DFT results

HfV3P2 (I4mm) (-1.5% biaxial strain in the (110) plane) was studied in PBEsol (remark: without LO-TO splitting), where its highest Γ-point phonon frequency equals 445 cm⁻¹. Within r2SCAN, rhombohedral In<sub>6</sub>WO<sub>12</sub> (R-3, No. 148) ((0001) in-plane biaxial strain of -1.5%) (remark: without LO-TO splitting) is found to have a highest Γ-point phonon frequency of 823 cm⁻¹. Within HSE06, tetragonal Co<sub>2</sub>RuSi<sub>2</sub> (I4/mmm, No. 139) ((001) in-plane biaxial strain of -1%) (remark: without LO-TO splitting) is found to have a highest Γ-point phonon frequency of 549 cm⁻¹. Within PBEsol, rhombohedral BaGa<sub>2</sub>PbO<sub>6</sub> (R-3, No. 148) (remark: without LO-TO splitting) is found to have a highest Γ-point phonon frequency of 543 cm⁻¹.